r2SCAN with independent particles and HSE06's gap, where absorption reaches 1 per μm predicts that Cs2Se2O7 (#1) (gap: HSE06, wavelength: 589, thickness: 500) (remark: 0.68 eV above the gap) has a photon energy at which absorption reaches 1 per μm of 6.12 eV.